DFT results

We ran diffusion Monte Carlo on cohesion (with LDA's fixed nodes, against r²SCAN+rVV10) on zirconium dibromide in R3m, No. 160 and found that its ΔE_coh (DMC − DFT) is -0.05 eV atom⁻¹.
When B1 strontium sulfide is calculated with diffusion Monte Carlo on cohesion (with LDA's fixed nodes, against r²SCAN+rVV10), the ΔE_coh (DMC − DFT) is -0.24 eV atom⁻¹.
We ran diffusion Monte Carlo on cohesion (with LDA's fixed nodes, against r²SCAN) on orthorhombic beryllium silicon nitride in Pna2_1, No. 33 and found that its ΔE_coh (DMC − DFT) is -0.04 eV atom⁻¹.
We ran diffusion Monte Carlo on cohesion (with LDA's fixed nodes, against r²SCAN) on yttrium scandate in R3c, No. 161 and found that its ΔE_coh (DMC − DFT) is 0.06 eV atom⁻¹.
We ran diffusion Monte Carlo on cohesion (with LDA's fixed nodes, against r²SCAN+rVV10) on alpha-arsenic triselenide and found that its ΔE_coh (DMC − DFT) is -0.15 eV atom⁻¹.
We ran diffusion Monte Carlo on cohesion (with LDA's fixed nodes, against r²SCAN) on Be2NH in R-3m and found that its ΔE_coh (DMC − DFT) is -0.20 eV atom⁻¹.
When Ca5Si2N6 in Cm, No. 8 is calculated with diffusion Monte Carlo on cohesion (with LDA's fixed nodes, against r²SCAN), the ΔE_coh (DMC − DFT) is -0.08 eV atom⁻¹.
When CaMg2Sb2 in P-3m1, No. 164 is calculated with diffusion Monte Carlo on cohesion (with LDA's fixed nodes, against r²SCAN+rVV10), the ΔE_coh (DMC − DFT) is -0.28 eV atom⁻¹.
When magnesium antimonide in P4_2/nmc, No. 137 is calculated with diffusion Monte Carlo on cohesion (with LDA's fixed nodes, against r²SCAN+rVV10), the ΔE_coh (DMC − DFT) is -0.23 eV atom⁻¹.
When anti-Ruddlesden-Popper Sr4Sb2O is calculated with diffusion Monte Carlo on cohesion (with LDA's fixed nodes, against r²SCAN+rVV10), the ΔE_coh (DMC − DFT) is -0.28 eV atom⁻¹.
When BaAs2O6 in P-31m, No. 162 is calculated with diffusion Monte Carlo on cohesion (with LDA's fixed nodes, against r²SCAN), the ΔE_coh (DMC − DFT) is 0.04 eV atom⁻¹.
We ran diffusion Monte Carlo on cohesion (with LDA's fixed nodes, against r²SCAN+rVV10) on 3R-ZrCl2 in R3m and found that its ΔE_coh (DMC − DFT) is -0.04 eV atom⁻¹.
When strontium iodide in Pnma, No. 62 is calculated with diffusion Monte Carlo on cohesion (with LDA's fixed nodes, against r²SCAN+rVV10), the ΔE_coh (DMC − DFT) is -0.07 eV atom⁻¹.
We ran diffusion Monte Carlo on cohesion (with LDA's fixed nodes, against r²SCAN+rVV10) on iodosyl trifluoride in Cm, No. 8 and found that its ΔE_coh (DMC − DFT) is -0.23 eV atom⁻¹.
When alpha-quartz silica is calculated with diffusion Monte Carlo on cohesion (with LDA's fixed nodes, against r²SCAN), the ΔE_coh (DMC − DFT) is 0.07 eV atom⁻¹.
When CsKBe2O3 in C2/m, No. 12 is calculated with diffusion Monte Carlo on cohesion (with LDA's fixed nodes, against r²SCAN+rVV10), the ΔE_coh (DMC − DFT) is -0.18 eV atom⁻¹.